We ran binary-encounter-Bethe (BEB) theory on G0W0 levels//ωB97X-D3(BJ) on gaseous Mg(OEt) (name: ethoxomagnesium) (remark: not checked against measurements) and found that its electron-impact total ionization cross section (TICS) at 8 eV is 0.101 Å², its electron-impact total ionization cross section (TICS) at 10 eV is 0.744 Å², its electron-impact total ionization cross section (TICS) at 12 eV is 1.62 Å², its electron-impact total ionization cross section (TICS) at 15 eV is 3.06 Å², its electron-impact total ionization cross section (TICS) at 20 eV is 5.58 Å² and its electron-impact total ionization cross section (TICS) at 30 eV is 8.81 Å².
We ran binary-encounter-Bethe (BEB) theory on G0W0 levels//ωB97X-D3(BJ) on gaseous P(OH)2 (name: dihydroxophosphorus) (remark: not checked against measurements) and found that its electron-impact total ionization cross section (TICS) at 8 eV is 0.0375 Å², its electron-impact total ionization cross section (TICS) at 10 eV is 0.292 Å², its electron-impact total ionization cross section (TICS) at 12 eV is 0.550 Å², its electron-impact total ionization cross section (TICS) at 15 eV is 1.23 Å², its electron-impact total ionization cross section (TICS) at 20 eV is 2.68 Å² and its electron-impact total ionization cross section (TICS) at 30 eV is 4.90 Å².
When gaseous MgCp2(NH3) (name: amminebis(cyclopentadienyl)magnesium) is calculated with binary-encounter-Bethe (BEB) theory on G0W0 levels//ωB97X-D3(BJ) (remark: not checked against measurements), the electron-impact total ionization cross section (TICS) at 8 eV is 0.179 Å², the electron-impact total ionization cross section (TICS) at 10 eV is 1.92 Å², the electron-impact total ionization cross section (TICS) at 12 eV is 3.69 Å², the electron-impact total ionization cross section (TICS) at 15 eV is 7.52 Å², the electron-impact total ionization cross section (TICS) at 20 eV is 14.1 Å² and the electron-impact total ionization cross section (TICS) at 30 eV is 23.6 Å².
When gaseous In(NMe2)3 (name: tris(dimethylamido)indium) is calculated with binary-encounter-Bethe (BEB) theory on G0W0 levels//ωB97X-D3(BJ) (remark: not checked against measurements), the electron-impact total ionization cross section (TICS) at 8 eV is 0.0971 Å², the electron-impact total ionization cross section (TICS) at 10 eV is 1.16 Å², the electron-impact total ionization cross section (TICS) at 12 eV is 2.48 Å², the electron-impact total ionization cross section (TICS) at 15 eV is 5.31 Å², the electron-impact total ionization cross section (TICS) at 20 eV is 11.9 Å² and the electron-impact total ionization cross section (TICS) at 30 eV is 21.5 Å².